formula; case; method; remark; result
bare Mo(110); reaction MeSH → CH3S* + H* (MeSH = methanethiol), 1.12 nm² cell; r2SCAN+rVV10; not checked against measurements; reaction energy (from the separated reactants to the adsorbed products) -3.54 eV
CH3C(CH)NC(CH3)(O)NC(CH2)CH2* fragmentation step giving CH3C(CH)NC(CH3)O* + CH2C(CH2)N* on an Cu(111) slab; -; RPBE//rev-vdW-DF2; not checked against measurements; reaction energy (each species adsorbed separately) -0.80 eV
elementary step CH3C(CH3)NCCH2* → CH3C(CH3)NC* + CH2* on NiSi(111) with mixed Ni/Si termination; -; rev-vdW-DF2; not checked against measurements; reaction energy (each species adsorbed separately) -0.20 eV
the reaction H2* + Cl* → HCl* + H* on Al/Ni-terminated NiAl(110); -; rev-vdW-DF2; not checked against measurements; reaction energy (each species adsorbed separately) 0.55 eV
OH-terminated amorphous SiO2 (4.1 OH nm⁻²); reaction butanal → C4H8O* (in which the surface's O-Si bond parts), 1.45 nm² periodic slab model; r2SCAN+rVV10; "not checked against measurements; one patch of a glass that a learned potential made; the slab has a lower form"; reaction energy (from the separated reactants to the adsorbed products) -1.54 eV
reaction (Cp)* → CHCHCHCHCH* on Al/Rh-terminated RhAl(110); -; RPBE//rev-vdW-DF2; not checked against measurements; reaction energy (each species adsorbed separately) 1.18 eV
dissociation of adsorbed CH3NCH2 into adsorbed CH2NCH2 and H on Mo/Si-terminated tetragonal MoSi2(110); -; RPBE//rev-vdW-DF2; not checked against measurements; reaction energy (each species adsorbed separately) 0.64 eV
the reaction BH* → B* + H* on Ru(0001); -; optB88-vdW//rev-vdW-DF2; not checked against measurements; reaction energy (each species adsorbed separately) 0.00 eV
Si(100)-(2×1), with one H on each dimer atom; etch step (*Si)2(*SiH)SiH + F2(g) → (*Si)(*SiH)SiHF + *SiF (F2 breaking the Si-Si back bond), 1.18 nm² cell; rev-vdW-DF2//r2SCAN+rVV10; not checked against measurements; "reaction energy (from the separated reactants to the product) -6.58 eV; reaction energy (from the separated reactants to the product, at the best site found) -6.66 eV"
hydroxylated monoclinic-phase HfO2 (-111), OH site density 2.3 per nm² terminal plus 2.3 per nm² bridging; "reaction O-Hf(NEtMe)3* → O-HfH(NEtMe)2* + MeN=CHMe (β-hydride elimination; following O-H* + Hf(NEtMe)4 → O-Hf(NEtMe)3* + HNEtMe; the grafted Hf is bonded to two O of the surface), 1.31 nm² simulation cell"; HSE06-D3(BJ)//r2SCAN+rVV10; not checked against measurements; "reaction energy (to the separated products) 2.25 eV; reaction energy (to the separated products, at the best site found) 1.96 eV; reaction energy (to the adsorbed products, before desorption) 1.79 eV; desorption energy of the gaseous product 0.46 eV"
CH3NH* fragmentation step giving CH3* + NH* on an Ni(111) slab; -; rev-vdW-DF2; not checked against measurements; reaction energy (each species adsorbed separately) -0.45 eV
amorphous Si3N4 with 4.3 NH2 and 4.3 NH per nm²; "reaction N-H* + Ru(EtCp)2 → N-Ru(EtCp)* + EtCpH (Ru(EtCp)2 = bis(ethylcyclopentadienyl)ruthenium) at a full inhibitor layer of HCOOH (bound by HCOOH + NH2* → CHO2* + NH3; 4.3 per nm²), less one molecule per cell,, 1.16 nm² cell"; r2SCAN+rVV10; "not checked against measurements; its edge-sharing tetrahedra may be unusually reactive; one patch of a glass that a learned potential made; the separated products may be too high; the slab has a lower form"; reaction energy (from the separated reactants to the separated products) 2.36 eV